First-principles data

| Formula | System | Theory | Remark | ΔE<sub>f</sub> w.r.t. 0.25 BaTiO<sub>3</sub> + 0.75 CaTiO<sub>3</sub> (both perovskite) [meV per formula unit] |
|---|---|---|---|---|
| 8-formula-unit BaTiO<sub>3</sub> perovskite supercell with 6 Ca substituted for Ba | one quasi-random realization, no residual stress | r2SCAN+rVV10 | not checked against measurements; the perovskite cell's tilts and polarity may come from its cation order | 122.7 |